low-density a-InGaZnO4 (ρ = 4.75 g/cm³), O atom (bonded to 2 In and 1 Ga; 3.37 Å from the defect) at an O vacancy holding one H (charge -1; as H on metal; the missing O was bonded to 2 In and 1 Zn; nearest metals In at 1.4 Å, In at 2.4 Å, Zn at 2.6 Å, Ga at 3.1 Å and In at 3.7 Å) by LAK on r2SCAN geometries (remark: such values missed their lab check; a learned potential made the glass; metals trap two of the electrons, and in HSE06 such forms are almost never as stable as charge +1) => nuclear quadrupole coupling constant C_Q of ¹⁷O 4.47 MHz
am-In2O3, O atom (bonded to 4 In; 3.53 Å from the defect) at interstitial H (charge -1; as a hydroxyl; nearest metals In at 2.9 Å, In at 2.9 Å, In at 2.9 Å, In at 3.0 Å and In at 3.0 Å) by r²SCAN (remark: such values missed their lab check; a learned potential made the glass; it may ionize in a larger cell; metals trap two of the electrons, and in HSE06 such forms are almost never as stable as charge +1; includes a lasting rearrangement of the glass) => nuclear quadrupole coupling constant C_Q of ¹⁷O -1.97 MHz, η (EFG) 0.70
amorphous GaZnO_x (Ga/Zn = 2/1), O atom (bonded to 2 Ga and 1 Zn at 1.80 to 1.93 Å), defect-free, quenched sample 2 by r²SCAN (remark: such values missed their lab check; a learned potential made the glass) => nuclear quadrupole coupling constant C_Q of ¹⁷O 5.47 MHz, η (EFG) 0.30
a-In–Ga–Zn–O with cation ratio In:Ga:Zn = 4:2:3, O atom (bonded to 2 In and 1 Zn at 1.93 to 2.12 Å), defect-free, quenched sample 4 by r2SCAN with semicore states (remark: such values missed their lab check; a learned potential made the glass; the sign means little, as η is near 1) => nuclear quadrupole coupling constant C_Q of ¹⁷O 3.32 MHz
a-In–Ga–Zn–O with cation ratio In:Ga:Zn = 1:3:6, O atom (bonded to 2 In, 1 Ga and 1 Zn; 2.69 Å from the defect) at interstitial H (charge -1; as H on metal; nearest metals Zn at 1.7 Å, In at 1.8 Å, In at 2.7 Å, Zn at 3.3 Å and In at 3.4 Å) by HSE06 on r2SCAN geometries (remark: such values missed their lab check; a learned potential made the glass; usually not the lowest form at this charge) => nuclear quadrupole coupling constant C_Q of ¹⁷O -1.44 MHz
amorphous Ga-Zn oxide (Ga:Zn = 5:1), O atom (bonded to 4 Ga; to 3 Ga without the defect; 2.91 Å from the defect) at an O vacancy holding one H (charge -1; as H on metal; the missing O was bonded to 3 Ga; nearest metals Ga at 1.5 Å, Ga at 1.7 Å, Ga at 1.9 Å, Ga at 3.3 Å and Ga at 3.5 Å) by HSE06 on r2SCAN geometries (remark: such values missed their lab check; a learned potential made the glass; metals trap two of the electrons, and in HSE06 such forms are almost never as stable as charge +1) => nuclear quadrupole coupling constant C_Q of ¹⁷O 3.37 MHz
a-In–Ga–Zn–O with cation ratio In:Ga:Zn = 1:3:2, O atom (bonded to 1 In, 2 Ga and 1 Zn; 3.43 Å from the defect) at interstitial H (charge +1; as a hydroxyl; nearest metals Ga at 2.4 Å, Ga at 2.5 Å, Ga at 2.5 Å, Ga at 2.7 Å and In at 3.2 Å) by r²SCAN (remark: such values missed their lab check; a learned potential made the glass; the sign means little, as η is near 1) => nuclear quadrupole coupling constant C_Q of ¹⁷O -3.33 MHz, η (EFG) 0.90
amorphous In-Ga-Zn oxide (In:Ga:Zn = 3:2:1), O atom (bonded to 3 In; 3.20 Å from the defect) at an O vacancy (charge +2; the missing O was bonded to 2 In and 1 Ga; nearest metals In at 2.2 Å, Ga at 2.3 Å, In at 2.6 Å, In at 3.0 Å and Ga at 3.4 Å) by r²SCAN (remark: such values missed their lab check; a learned potential made the glass; the sign means little, as η is near 1) => nuclear quadrupole coupling constant C_Q of ¹⁷O -4.84 MHz, η (EFG) 1
a-In–Ga–Zn–O with cation ratio In:Ga:Zn = 2:1:1, O atom (bonded to 1 In and 2 Ga at 1.81 to 2.12 Å), defect-free, quenched sample 1 by r²SCAN (remark: such values missed their lab check; a learned potential made the glass) => nuclear quadrupole coupling constant C_Q of ¹⁷O 5.22 MHz, η (EFG) 0.68
amorphous GaZnO_x (Ga/Zn = 1/2), O atom (bonded to 1 Ga and 3 Zn at 1.88 to 2.18 Å), defect-free, quenched sample 1 by r²SCAN (remark: such values missed their lab check; a learned potential made the glass) => nuclear quadrupole coupling constant C_Q of ¹⁷O -2.32 MHz, η (EFG) 0.54
a-In–Ga–Zn–O with cation ratio In:Ga:Zn = 2:1:2, O atom (bonded to 2 In and 1 Zn; 3.31 Å from the defect) at interstitial H (charge -1; as a hydroxyl; nearest metals In at 2.6 Å, Zn at 2.7 Å, In at 2.7 Å, In at 2.7 Å and In at 2.8 Å) by LAK on r2SCAN geometries (remark: such values missed their lab check; a learned potential made the glass; it may ionize in a larger cell; metals trap two of the electrons, and in HSE06 such forms are almost never as stable as charge +1; includes a lasting rearrangement of the glass) => nuclear quadrupole coupling constant C_Q of ¹⁷O 3.82 MHz
a-In–Ga–Zn–O with cation ratio In:Ga:Zn = 1:1:2, O atom (bonded to 2 Ga and 1 Zn; 3.41 Å from the defect) at an O vacancy (charge +2; the missing O was bonded to 2 Ga and 1 Zn; nearest metals Ga at 2.1 Å, Zn at 2.4 Å, Zn at 3.1 Å, Ga at 3.2 Å and Zn at 3.5 Å) by LAK on r2SCAN geometries (remark: such values missed their lab check; a learned potential made the glass) => nuclear quadrupole coupling constant C_Q of ¹⁷O 5.21 MHz
a-In–Ga–Zn–O with cation ratio In:Ga:Zn = 3:1:2, O atom (bonded to 1 In, 1 Ga and 2 Zn; 3.93 Å from the defect) at an O vacancy (charge +2; the missing O was bonded to 1 In, 2 Ga and 1 Zn; nearest metals Zn at 2.0 Å, In at 2.1 Å, Ga at 2.2 Å, Ga at 2.3 Å and In at 3.7 Å) by HSE06 on r2SCAN geometries (remark: such values missed their lab check; a learned potential made the glass; includes a lasting rearrangement of the glass) => nuclear quadrupole coupling constant C_Q of ¹⁷O -2.25 MHz
a-In–Ga–Zn–O with cation ratio In:Ga:Zn = 4:1:1, O atom (bonded to 3 In at 2.06 to 2.18 Å), defect-free, quenched sample 1 by r²SCAN (remark: such values missed their lab check; a learned potential made the glass) => nuclear quadrupole coupling constant C_Q of ¹⁷O 5.74 MHz, η (EFG) 0.50
a-In–Ga–Zn–O with cation ratio In:Ga:Zn = 2:3:1, O atom (bonded to 3 In; 3.62 Å from the defect) at interstitial H (charge -1; as H on metal; nearest metals In at 1.8 Å, Ga at 1.8 Å, Zn at 2.8 Å, Ga at 3.0 Å and In at 3.1 Å) by LAK on r2SCAN geometries (remark: such values missed their lab check; a learned potential made the glass; usually not the lowest form at this charge) => nuclear quadrupole coupling constant C_Q of ¹⁷O 5.09 MHz
amorphous In-Zn oxide (In:Zn = 1:5), O atom (bonded to 1 In and 3 Zn; 3.12 Å from the defect) (the lower in coupling of 2 such) at an O vacancy (charge 0; the missing O was bonded to 3 In; nearest metals In at 1.8 Å, In at 1.9 Å, In at 2.3 Å, Zn at 3.1 Å and Zn at 3.2 Å) by HSE06 on r2SCAN geometries (remark: such values missed their lab check; a learned potential made the glass) => nuclear quadrupole coupling constant C_Q of ¹⁷O -2.70 MHz
amorphous In-Ga-Zn oxide (In:Ga:Zn = 1:1:4), O atom (bonded to 1 In, 1 Ga and 2 Zn; to 1 In, 1 Ga and 1 Zn without the defect; 2.77 Å from the defect) at an O vacancy holding two H (charge +2; as one H on metal and a hydroxyl; the missing O was bonded to 1 In and 3 Zn; nearest metals Zn at 1.9 Å, Zn at 2.0 Å, Zn at 2.4 Å, In at 2.6 Å and Ga at 3.1 Å) by r²SCAN (remark: such values missed their lab check; a learned potential made the glass) => nuclear quadrupole coupling constant C_Q of ¹⁷O -2.73 MHz, η (EFG) 0.88
amorphous Ga2O3, O atom (bonded to 2 Ga at 1.77 to 1.80 Å), defect-free, quenched sample 1 by r²SCAN (remark: such values missed their lab check; a learned potential made the glass) => nuclear quadrupole coupling constant C_Q of ¹⁷O -7.35 MHz, η (EFG) 0.28